Calculated properties

[MS1] monoclinic NbPd (C2/m): density of states within about 0.2 eV of the Fermi level = 0.725 states/eV per atom, mean Fermi velocity = 4.196 10⁵ m/s
[r²SCAN+D3(BJ)-ATM] orthorhombic MgPdCuO₄ (Imma), point defect V_Pd⁰, 28 atoms/cell: net spin moment of the cell = 8 μB, largest spin moment on one atom = 1.002 μB
[optPBE-vdW] trigonal Zr₆CuGa₂ (P31m), point defect Sn_Ga, site fraction 1/12 (remark: doubtful: it includes the strain energy of another functional's geometry): substitution energy = -0.06 eV
[r²SCAN+SOC] Mg14InBi (P-6m2), neutral In interstitial, 48-atom cell: density of states within about 0.4 eV of the Fermi level = 0.400 states/eV per atom
[HSE06] tetragonal ordered Mg₀.₂Cd₀.₈O (100) (I-4), film 7.8 angstroms in thickness: theoretical smallest direct gap = 1.168 eV
[r²SCAN+D3(BJ)] tetragonal LaZnPO (101) (P4/nmm), film 3.6 angstroms in thickness (remark: doubtful: it includes the strain energy of another functional's geometry): surface energy = 0.91 J/m²
[r²SCAN+D3(BJ)] triclinic Cd₅Zn₅S₈Te₂ (P1), point defect Tl_Cd (site 5 of 5), site fraction 1/10 (remark: doubtful): net spin moment of the cell = 0.333 μB, largest spin moment on one atom = 0.068 μB
[r²SCAN+D3(BJ)] rhombohedral ZnInPS (R3m): mean electron mass = 0.15 electron masses
[PBEsol] hexagonal V₄C₃Si (P6₃/mmc): bulk modulus = 257 GPa
[LDA] fcc NpH₂, point defect Ta_Np, site fraction 1/16 (remark: not the ground state): substitution energy = -1.07 eV
[vdW-DF-cx] cubic IrPtGe (F-43m), point defect Pd_Pt, site fraction 1/8: density of states within about 0.4 eV of the Fermi level = 0.347 states/eV per atom
[PBEsol] Pd5Se2 (C2/c), (001) surface, 10.9 Å film: density of states within about 0.2 eV of the Fermi level = 0.530 states/eV per atom
[r²SCAN] tetragonal YAuBi₂ (P4/mmm), point defect V_Bi⁰, 32-atom host supercell, chemical potentials taken from the elemental phases: defect formation energy = -0.11 eV
[HSE06] Rb2N3I (P4/mbm), Se substituting for I, 1 in 8 (remark: doubtful): largest spin moment on one atom = 0.863 μB
[HSE06] orthorhombic Rb₄AlInGa₄ (Imm2): energy of formation = -0.11 eV per atom
[DD-RSH-CAM] monoclinic Ba₂LaSbO₆ (C2/m), point defect N_O (4-fold site), site fraction 1/24 (remark: doubtful): theoretical widest gap near the Fermi level = 3.993 eV
[HSE06] Sc3PdO (Cmcm): density of states within about 0.4 eV of the Fermi level = 0.596 states/eV per atom
[SG4] FrLuS2, (11-20) film, about 8 Å thick (on the ordered crystal's own axes), with K for the outermost Fr: theoretical band gap = 2.31 eV
[BEEF-vdW] monoclinic Co₂PtNi₈ (001) (C2/m), film 5.4 angstroms in thickness: work function = 4.53 eV
[r²SCAN] tetragonal SrRhPdP₂ (100) (I-4m2), film 4.1 angstroms in thickness: work function = 3.40 eV
[r²SCAN] Ba2Pt4Ga3Sb (C222), Zn substituting for Pt (site 1 of 3), 1 in 12: density of states within about 0.4 eV of the Fermi level = 0.389 states/eV per atom
[r²SCAN] tetragonal AgZnPO₄ (I-4), point defect Si_P, site fraction 1/5: lattice constant a = 5.148 Å, lattice constant c = 7.408 Å, mean distance from the doped site to its 4 nearest neighbours = 1.631 Å, change in volume per atom = -1.111 %
[PBEsol] orthorhombic RbSr₂TaO₅ (010) (Immm), film 6.2 angstroms in thickness: ionization potential = 4.75 eV
[LDA] orthorhombic Nb₆WIr (Amm2): density of states within about 0.4 eV of the Fermi level = 0.714 states/eV per atom